Calculated properties

Task: estimate the DFT (r2SCAN) result for Ta3RuN [Cmcm] (remark: elastically unstable).
Answer: C11 449 GPa, C12 209 GPa, C13 180 GPa, C22 388 GPa, C23 216 GPa and C33 469 GPa

Q: What does DFT (r2SCAN) give for rhombohedral La2YRh9 [#166]?
A: The hyperbolic bandwidth is 0.00 eV and the average interband ε₂ between 800 and 2500 nm is 54.

Task: estimate the DFT (r2SCAN) result for monoclinic CaAgVO4 [#11].
Answer: number of electrons in occupied 4d states per Ag atom 9.8, silver 4d band centre (filled states only, valence band top at zero) -1.69 eV, number of electrons in occupied 3d states per V atom 3.0, vanadium 3d band centre (filled states only, valence band top at zero) -3.78 eV, number of electrons in occupied 2p states per O atom 5.0 and oxygen 2p band centre (filled states only, valence band top at zero) -2.80 eV

Q: What does DFT (r2SCAN) give for orthorhombic ScZrGa2 [#38]?
A: The average interband ε₂ between 800 and 2500 nm is 28.